DFT results

formula & space group & method & remark & magnetic moment [μB/atom] \\
\hline
triclinic copper(II) tungstate & - & revPBE & it relaxed far from the starting structure; in its own antiferromagnetic order & 0.00 \\
cubic Laves phase NbCo$_{2}$ & - & r2SCAN0 & in its own antiferromagnetic order & 0.00 \\
V2CAs & P63/mmc & PBE+U & in its own antiferromagnetic order & 0.00 \\
Ba2 Bi1 Fe1 S5 & No. 62 & RPBE & in its own antiferromagnetic order & 0.00 \\
D022 vanadium trialuminide & - & DFT (PBEsol) & - & 0.00 \\
Sn3 Y5 & No. 193 & r2SCAN meta-GGA & - & 0.04 \\
spinel tricobalt tetroxide & - & HSEsol & in its own antiferromagnetic order & 0.00 \\
Cd1 Eu1 Ge1 Se4 & No. 40 & DFT (PBE) & in its own antiferromagnetic order & 0.00 \\